[r2SCAN meta-GGA] amorphous In-Ga oxide (In:Ga = 1:5), Ga atom (neighbours O at 1.88, 1.89, 1.90, 1.95 and 2.01 Å; nearest metal Ga at 2.83 Å; 4.64 Å from the defect) at interstitial H (charge 0; as a hydroxyl; nearest metals Ga at 2.1 Å, Ga at 2.4 Å, In at 2.7 Å, Ga at 2.7 Å and Ga at 3.3 Å) (remark: not checked against measurements; a learned potential made the glass; this method's Ga and In couplings were 30 to 70% too small in two measured radicals; the isotropic part lacks core polarization; this form is never the stable one in HSE06): Fermi contact term of the ⁶⁹Ga nucleus = 107 MHz, ⁶⁹Ga hyperfine tensor principal component with the smallest absolute value = 103 MHz, intermediate-magnitude principal component of the gallium-69 hyperfine interaction = 103 MHz, ⁶⁹Ga hyperfine tensor eigenvalue of greatest magnitude = 113 MHz
[LAK on r2SCAN geometries] Ga₂O₃ in the amorphous phase, Ga atom (neighbours O at 1.84, 1.84, 1.85 and 1.85 Å; nearest metal Ga at 3.00 Å; 4.59 Å from the defect) at an O vacancy (charge +1; the missing O was bonded to 3 Ga; nearest metals Ga at 1.7 Å, Ga at 1.8 Å, Ga at 2.1 Å, Ga at 3.1 Å and Ga at 3.1 Å) (remark: not checked against measurements; a learned potential made the glass; the isotropic part lacks core polarization; this form is never the stable one in HSE06): Fermi contact term of the ⁶⁹Ga nucleus = 122 MHz, ⁶⁹Ga hyperfine tensor principal component with the smallest absolute value = 119 MHz, intermediate-magnitude principal component of the gallium-69 hyperfine interaction = 119 MHz, ⁶⁹Ga hyperfine tensor eigenvalue of greatest magnitude = 128 MHz
[LAK on r2SCAN geometries] amorphous InGaZnO4 of low density (4.75 g/cm³), Ga atom (neighbours O at 1.82, 1.82 and 1.88 Å; nearest metal In at 3.14 Å; 1.74 Å from the defect) with the most spin in its sphere at an O vacancy (charge +1; the missing O was bonded to 2 In and 1 Ga; nearest metals Ga at 1.7 Å, In at 2.3 Å, In at 2.3 Å, Ga at 3.3 Å and Zn at 3.3 Å) (remark: not checked against measurements; a learned potential made the glass; the isotropic part lacks core polarization; this form is never the stable one in HSE06): Fermi contact term of the ⁶⁹Ga nucleus = 2051 MHz, ⁶⁹Ga hyperfine tensor principal component with the smallest absolute value = 1990 MHz, intermediate-magnitude principal component of the gallium-69 hyperfine interaction = 1992 MHz, ⁶⁹Ga hyperfine tensor eigenvalue of greatest magnitude = 2170 MHz
[LAK on r2SCAN geometries] Ga-Zn-O in the amorphous phase (Ga:Zn at. ratio 5:1), Ga atom (neighbours O at 1.87, 1.94, 2.02 and 2.04 Å; H at 1.68 Å; nearest metal Ga at 3.02 Å; 1.68 Å from the defect) at an O vacancy holding one H (charge 0; as H on metal; the missing O was bonded to 3 Ga; nearest metals Ga at 1.5 Å, Ga at 1.8 Å, Ga at 2.1 Å, Ga at 3.2 Å and Ga at 3.7 Å) (remark: not checked against measurements; a learned potential made the glass; the isotropic part lacks core polarization; this form is never the stable one in HSE06): Fermi contact term of the ⁶⁹Ga nucleus = 389 MHz, ⁶⁹Ga hyperfine tensor principal component with the smallest absolute value = 365 MHz, intermediate-magnitude principal component of the gallium-69 hyperfine interaction = 367 MHz, ⁶⁹Ga hyperfine tensor eigenvalue of greatest magnitude = 437 MHz
[HSE06 on r2SCAN geometries] amorphous Ga-Zn oxide (Ga:Zn = 2:1), Ga atom (neighbours O at 1.81, 1.83 and 1.84 Å; nearest metal Ga at 2.88 Å; 1.81 Å from the defect) at an O vacancy (charge +1; the missing O was bonded to 2 Ga and 1 Zn; nearest metals Ga at 1.4 Å, Ga at 1.8 Å, Zn at 2.6 Å, Ga at 3.5 Å and Zn at 3.6 Å) (remark: not checked against measurements; a learned potential made the glass; this method's Ga and In couplings were 30 to 70% too small in two measured radicals; the isotropic part lacks core polarization; this form is never the stable one in HSE06): Fermi contact term of the ⁶⁹Ga nucleus = 907 MHz, ⁶⁹Ga hyperfine tensor principal component with the smallest absolute value = 850 MHz, intermediate-magnitude principal component of the gallium-69 hyperfine interaction = 852 MHz, ⁶⁹Ga hyperfine tensor eigenvalue of greatest magnitude = 1019 MHz
[LAK on r2SCAN geometries] a-In–Ga–Zn–O with cation ratio In:Ga:Zn = 1:3:2, Ga atom (neighbours O at 1.82, 1.89, 1.89 and 1.91 Å; nearest metal Zn at 2.76 Å; 2.76 Å from the defect) at interstitial H (charge 0; as H on metal; nearest metals Zn at 1.7 Å, Ga at 2.8 Å, Ga at 2.8 Å, Zn at 3.0 Å and Zn at 3.1 Å) (remark: a learned potential made the glass; the structure isn't a minimum in HSE06; the isotropic part lacks core polarization; this form is never the stable one in HSE06): Fermi contact term of the ⁶⁹Ga nucleus = -20.9 MHz, ⁶⁹Ga hyperfine tensor principal component with the smallest absolute value = -20.3 MHz, intermediate-magnitude principal component of the gallium-69 hyperfine interaction = -20.9 MHz, ⁶⁹Ga hyperfine tensor eigenvalue of greatest magnitude = -21.5 MHz
[LAK on r2SCAN geometries] amorphous Ga-Zn oxide (Ga:Zn = 1:1), Ga atom (neighbours O at 1.83 and 1.89 Å; H at 1.56 Å; nearest metal Zn at 2.54 Å; 1.56 Å from the defect) with the most spin in its sphere at an O vacancy holding one H (charge 0; as H on metal; the missing O was bonded to 1 Ga and 2 Zn; nearest metals Ga at 1.6 Å, Zn at 1.7 Å, Zn at 2.3 Å, Ga at 3.2 Å and Ga at 3.4 Å) (remark: not checked against measurements; a learned potential made the glass; the isotropic part lacks core polarization; this form is never the stable one in HSE06): Fermi contact term of the ⁶⁹Ga nucleus = 687 MHz, ⁶⁹Ga hyperfine tensor principal component with the smallest absolute value = 604 MHz, intermediate-magnitude principal component of the gallium-69 hyperfine interaction = 609 MHz, ⁶⁹Ga hyperfine tensor eigenvalue of greatest magnitude = 847 MHz
[HSE06 on r2SCAN geometries] a-In–Ga–Zn–O with cation ratio In:Ga:Zn = 1:4:1, metal with the most spin at an O vacancy (charge +1) (remark: not checked against measurements; a learned potential made the glass; this method's Ga and In couplings were 30 to 70% too small in two measured radicals; the isotropic part lacks core polarization; such forms are almost never the stable ones; some sites may ionize in a larger cell): isotropic ⁶⁹Ga hyperfine coupling (mean over 23 sites where that is Ga) = 1884 MHz, isotropic ⁶⁹Ga hyperfine coupling (lowest of 23 sites where that is Ga) = 923 MHz, isotropic ⁶⁹Ga hyperfine coupling (highest of 23 sites where that is Ga) = 3447 MHz, scatter (1σ) of the isotropic ⁶⁹Ga hyperfine coupling (over 23 sites where that is Ga) = 697 MHz, isotropic ⁶⁹Ga hyperfine coupling (mean over the 19 sites where it's bonded to 3 O) = 1855 MHz, isotropic ⁶⁹Ga hyperfine coupling (mean over the 4 sites where it's bonded to 4 O) = 2025 MHz
[LAK on r2SCAN geometries] amorphous In-Ga-Zn oxide (In:Ga:Zn = 1:2:1), Ga atom (neighbours O at 1.87, 1.87, 1.90, 1.92 and 2.17 Å; nearest metal Zn at 3.08 Å; 4.19 Å from the defect) at an O vacancy (charge +1; the missing O was bonded to 3 Ga; nearest metals Ga at 1.7 Å, Ga at 2.7 Å, Ga at 3.2 Å, Zn at 3.3 Å and Zn at 3.4 Å) (remark: not checked against measurements; a learned potential made the glass; the isotropic part lacks core polarization; this form is never the stable one in HSE06): Fermi contact term of the ⁶⁹Ga nucleus = 57.4 MHz, ⁶⁹Ga hyperfine tensor principal component with the smallest absolute value = 56.0 MHz, intermediate-magnitude principal component of the gallium-69 hyperfine interaction = 56.8 MHz, ⁶⁹Ga hyperfine tensor eigenvalue of greatest magnitude = 59.2 MHz
[HSE06 on r2SCAN geometries] a-In–Ga–Zn–O with cation ratio In:Ga:Zn = 1:3:6, Ga atom (neighbours O at 1.85, 1.87 and 1.91 Å; H at 1.85 Å; nearest metal Ga at 2.72 Å; 1.8 Å from the defect) at an O vacancy holding one H (charge 0; as H on metal; the missing O was bonded to 1 Ga and 3 Zn; nearest metals Ga at 1.8 Å, Zn at 1.9 Å, Zn at 2.4 Å, Zn at 2.7 Å and Ga at 2.9 Å) (remark: not checked against measurements; a learned potential made the glass; it may ionize in a larger cell; this method's Ga and In couplings were 30 to 70% too small in two measured radicals; the isotropic part lacks core polarization; this form is never the stable one in HSE06): Fermi contact term of the ⁶⁹Ga nucleus = 1084 MHz, ⁶⁹Ga hyperfine tensor principal component with the smallest absolute value = 1047 MHz, intermediate-magnitude principal component of the gallium-69 hyperfine interaction = 1051 MHz, ⁶⁹Ga hyperfine tensor eigenvalue of greatest magnitude = 1155 MHz